## Bi2STeI2, neutral Bi vacancy (next to 3 I, 2 S and 1 Te) in a sheet, 36-atom cell
HSE06 hybrid DFT results
calculated largest gap near E_F: 1.113 eV
calculated energy gap between occupied and unoccupied states: 1.113 eV
net spin magnetic moment per cell: 1 μB
maximum atom-resolved spin moment: 0.346 μB

## ordered PbS0.75Se0.25 (space group #65), P_S (site 3 of 3), 1 in 12
BEEF-vdW results
calculated largest gap near E_F: 0.513 eV
calculated energy gap between occupied and unoccupied states: 0.000 eV

## Fr2RbNbTe4 (space group #121), Rb_Fr⁰, 32-atom cell
DFT (PBEsol) results
calculated largest gap near E_F: 1.177 eV
calculated energy gap between occupied and unoccupied states: 1.177 eV

## Mg2Pb3S4Se (space group #12)
TASK results
calculated largest gap near E_F: 1.314 eV
calculated energy gap between occupied and unoccupied states: 1.314 eV

## CaIn2TiO6 (space group #146), Vac_Ti⁰, 40-atom cell
r2SCAN+D3(BJ) results
calculated largest gap near E_F: 2.511 eV
calculated energy gap between occupied and unoccupied states: 0.102 eV

## MnBiS2Cl (space group #62)
N12 results
remark: not the ground state
calculated largest gap near E_F: 0.535 eV
calculated energy gap between occupied and unoccupied states: 0.535 eV

## ordered Ga0.6Al0.4P (space group #5)
DFT (PBEsol) results
calculated largest gap near E_F: 1.474 eV
calculated energy gap between occupied and unoccupied states: 1.474 eV

## yttrium iodide, Vac_Y⁰ in a sheet, 32-atom cell
HSE06 hybrid DFT results
calculated largest gap near E_F: 1.492 eV
maximum atom-resolved spin moment: 0.268 μB